First-principles data

(110)-oriented WNiIr₂ surface [No. 63], NM calculation; DFT-PBEsol; work function: 5.2 eV